Computed values

Calculations on ordered Zn₀.₅Hg₀.₅Se₀.₅Te₀.₅ [P3m1] with Stillinger-Weber (force field) (remark: without LO-TO splitting) yield a highest Γ-point phonon frequency of 291 1/cm.